When triclinic CH2N6O2 [P-1] is calculated with r2SCAN+rVV10 shifted to the HSE06 gap, the principal refractive index at 589 nm (27° from b) is 1.59, the index of refraction at 589 nm almost perpendicular to the ab-plane is 1.90 and the principal refractive index at 589 nm (18° from a) is 2.03.
When triclinic calcium manganese oxide (CaMn2O4) [P-1] is calculated with r2SCAN+U shifted to the HSE06 gap, the principal refractive index at 589 nm (48° from a) is 1.84, the refractive index n for 589 nm light polarised at 27° to the c axis is 2.07 and the principal refractive index at 589 nm (35° from b) is 2.22.